Computed values

At the PBEsol level, GaSi3C3N in Pm shows a bulk elastic modulus of 215 GPa.